Computed values

We ran r2SCAN on Cr₄Rh₇Pt (space group P1̄) and found that its D(E_F) is 0.85 per eV per atom.